Computed values

bixbyite In2O3 (space group Ia-3), sodium replacing indium (Na_In), charge -1, spin 1/2, on the In site with 6 O at a mean 2.18 Å, about C1 symmetry, nucleus: Na with 6 O at 2.29 to 2.48 Å, part of the defect, 2.48 Å from the atom with the most spin / PBEsol on HSE06 geometries (remark: this charge is never the stable one; the isotropic part lacks core polarization) / isotropic part of the sodium-23 hyperfine tensor -4.17 MHz / axial component (A∥ − A_iso)/2 of the sodium-23 hyperfine tensor 0.76 MHz
alpha-quartz SiO2 (space group P3221), interstitial Na, charge 0, spin 1/2, about C1 symmetry, nucleus: Na with 6 O at 2.18 to 2.42 Å, part of the defect, 2.71 Å from the atom with the most spin / PBEsol on HSE06 geometries (remark: this charge is never the stable one; the isotropic part lacks core polarization) / isotropic part of the sodium-23 hyperfine tensor 12.8 MHz / axial component (A∥ − A_iso)/2 of the sodium-23 hyperfine tensor 0.44 MHz